Computed values

DD-PBE0 on HSE06 geometries gives Hf_Ga-Ca_Ga in beta-gallium oxide (C2/m) (charge +1, spin 1/2, on the Ga site with 6 O at a mean 2.00 Å and the Ga site with 6 O at a mean 2.00 Å, about C1 symmetry) a total calcium spin population of 0.00 electrons, a total gallium spin population of -0.01 electrons, a total hafnium spin population of 0.00 electrons and a total oxygen spin population of 1.01 electrons.